Ga2AlP3 in Cm, +2% biaxial strain in the (010) plane, other dimensions held | WC | hole mass (harmonic mean over directions): 0.287 m_e
orthorhombic Pb$_2$BaTe$_2$Se in Immm, no. 71 | r²SCAN (remark: doubtful) | hole mass (harmonic mean over directions): 0.249 m_e
cubic AlCuF$_4$ in P$\bar{4}$3m, no. 215 | LDA (remark: doubtful) | hole mass (harmonic mean over directions): 7.716 m_e
Hf3ZrS5Se3 in P3m1 | r2SCAN+D3(BJ) | hole mass (harmonic mean over directions): 0.277 m_e